| Crystal | Symmetry | System | Theory | Remark | Result |
|---|---|---|---|---|---|
| Ru | P63/mmc | atomic O adsorbate on the (0001)-oriented surface, unreconstructed, with the B step (close-packed, with a triangular microfacet), on the vicinal (01-19) surface with terraces 10.5 Å wide on average, between A and B steps in turn, one O per 8.1 Å of step | RPBE on rescaled PBEsol geometries | not checked against measurements | energetic preference for the best step site over the best terrace site (positive for accumulation at steps) 0.19 eV; change in step formation energy per unit length when O moves from a terrace site to a step site -24 meV/Å; log10 of the step-to-terrace site occupancy ratio (most stable site of each, dilute Boltzmann estimate at 25 °C) 3.3; log10 of the step-to-terrace site occupancy ratio (most stable site of each, dilute Boltzmann estimate at 200 °C) 2.1; log10 of the step-to-terrace site occupancy ratio (most stable site of each, dilute Boltzmann estimate at 400 °C) 1.4 |
| a-InGaZnO4 | - | Zn atom (with a share of the trapped electrons; neighbours O at 1.96, 1.99 and 2.11 Å; nearest metal Ga at 2.46 Å; 3.58 Å from the defect) at interstitial H (charge -1; as a hydroxyl; nearest metals In at 2.6 Å, Zn at 2.6 Å, Ga at 2.7 Å, In at 2.7 Å and In at 2.7 Å) | r2SCAN ΔSCF | not checked against measurements; a learned potential made the glass; metals trap two of the electrons, and in HSE06 such forms are almost never as stable as charge +1; without the cell's charged background, about 0.2 eV higher per unit of positive charge | ΔEB(Zn 2p) with respect to the pristine-film Zn average 0.08 eV |